Task: estimate the r2SCAN meta-GGA result for LaNiAl₁₁ [C2/m].
Answer: volume per atom 17 Å³/atom

Q: What does r2SCAN+U+rVV10 give for titanium(III) oxybromide (TiOBr) [Pmmn]?
A: The electron effective mass along b is 0.78 m_0 and the effective mass of electrons along the crystallographic a axis is 10 m_0.